HSE06 ΔSCF on r2SCAN geometries run on h-boron nitride in P6_3/mmc, hexagonal, pair made of a vacant N site and a C atom occupying a B lattice site, at the measured lattice, charge -2, atom: B with 2 N at 1.47 to 1.57 Å and 1 C at 1.55 Å, 1.5 Å from the defect (remark: such values missed their lab check, which had only other elements) finished: B 1s binding energy shift with respect to the pristine bulk = -2.46 eV
HSE06 ΔSCF on r2SCAN geometries run on alpha-beryllium oxide, pair made of a B atom occupying a Be lattice site and a B atom occupying a Be lattice site, charge 0, atom: B with 3 O at 1.51 to 1.69 Å and 1 B at 1.73 Å, part of the defect (remark: such values missed their lab check, which had only other elements) finished: B 1s BE shift referenced to the boron-on-beryllium defect with charge +1 = -2.83 eV
HSE06 ΔSCF on r2SCAN geometries run on 4H-silicon carbide in P6_3mc, hexagonal, pair made of a Cl atom occupying a C lattice site and a B atom occupying a Si lattice site, 4H polytype, charge +2, on the Si site with 4 C at 1.88 to 1.89 Å and the C site with 4 Si at 1.88 to 1.90 Å, atom: B with 3 C at 1.64 to 1.65 Å, part of the defect (remark: such values missed their lab check, which had only other elements) finished: B 1s BE shift referenced to the boron-on-silicon defect with charge -1 = 1.92 eV
r2SCAN ΔSCF run on cubic boron arsenide, pair made of an As-on-B antisite defect and an As-on-B antisite defect, charge 0, atom: B with 4 As at 2.05 to 2.09 Å, 3.5 Å from the defect (remark: such values missed their lab check, which had only other elements; one k-point can split like atoms by about 0.3 eV) finished: B 1s binding energy shift with respect to the pristine bulk = 0.11 eV, B 1s BE shift due to initial-state effects, relative to the perfect lattice = 0.16 eV, final-state term of the B 1s CLS (referenced to the defect-free bulk) = -0.05 eV
r2SCAN ΔSCF run on magnesium oxide, pair made of a F atom occupying an O lattice site and a B atom occupying a Mg lattice site, charge 0, atom: B with 2 O at 1.46 to 1.47 Å and 3 Mg at 2.30 to 2.35 Å, part of the defect (remark: such values missed their lab check, which had only other elements) finished: B 1s BE shift referenced to the boron-on-magnesium defect with charge +1 = -3.55 eV, initial-state contribution to the B 1s core-level shift relative to substitutional B on the Mg site in charge state +1 = -2.81 eV, final-state contribution to the B 1s core-level shift relative to B on the Mg site in charge state +1 = -0.74 eV
r2SCAN ΔSCF on r2SCAN+rVV10 geometries run on amorphous InGaZnO4 surface at a coverage of 6.9 OH per nm², B atom (in BClHO; bonded to O and Cl, and to O of the surface) of the adsorbed product of the step O-BCl2* + H2O → O-BCl(OH)* + HCl (earlier: BCl3 binds at O-H and loses Cl as HCl), coverage 0.86 per nm² (remark: not checked against measurements; one small patch, and a learned potential made the glass; the surface is metastable, as it has a lower form; the product may have lower forms) finished: ΔBE(B 1s) vs. gas-phase BCl3 (reference B bonded to 3 Cl) = -3.17 eV, initial-state component of the B 1s binding energy shift with respect to B coordinated by 3 Cl atoms in gaseous BCl3 = -2.67 eV, final-state relaxation contribution to the B 1s chemical shift from boron bonded to 3 chlorine atoms in the free BCl3 molecule = -0.50 eV
r2SCAN ΔSCF on r2SCAN+rVV10 geometries run on clean NiSi(010) (Pnma setting, b the shortest axis), B atom (bonded to 3 H, and to Si and 2 Ni of the surface) of intact adsorbed BH3, coverage 0.89 per nm² (remark: not checked against measurements; the thin slab distorts; the surface is metastable, as it has a lower form) finished: XPS chemical shift of B 1s vs. B bonded to 3 H in BH3(g) (adsorbate-free surface work function added) = -4.46 eV, initial-state B 1s binding energy shift (vs. B bound to 3 H in gaseous BH3, work function of the adsorbate-free surface added) = 0.35 eV, final-state (FS) term of the B 1s CLS (ref. B bound to 3 H in BH3 gas, adsorbate-free surface WF added) = -4.81 eV